Computed values

| Formula | Space group | Case | Theory | Remark | IP [eV] |
|---|---|---|---|---|---|
| TmNiBi(110) surface | F4̄3m | TmNiBi termination above TmNiBi, from the bulk band edges | DFT-HSE06 | 4f levels left out | 3.60 |
| Mg₂HgZnS₄(110) surface | I4̄2m | S termination above 2 Mg, from the bulk band edges | DFT-HSE06 | - | 6.60 |
| ZrSnS₃(100) surface | Pnma | Sn termination above S (out of ZrS), S, Zr (out of ZrS) and S, from the bulk band edges | r²SCAN+rVV10 | - | 5.02 |
| Rb₃AuPb₄(100) surface | Pmmn | Pb termination above Rb₃AuPb₂, from the bulk band edges | DFT-HSE06 | - | 3.40 |